{"formula": "InGaZnO4 (amorphous)", "case": "O atom (bonded to 1 In and 3 Zn; 2.80 Å from the defect) at interstitial H (charge +1; as a hydroxyl; nearest metals Ga at 2.5 Å, Zn at 2.5 Å, Zn at 2.5 Å, Zn at 2.6 Å and Ga at 3.0 Å)", "xc": "r²SCAN", "remark": "such values missed their lab check; a learned potential made the glass", "electric quadrupole coupling constant C_Q of the O-17 nucleus [MHz]": 3.47, "asymmetry parameter of the nuclear quadrupole interaction": 0.46}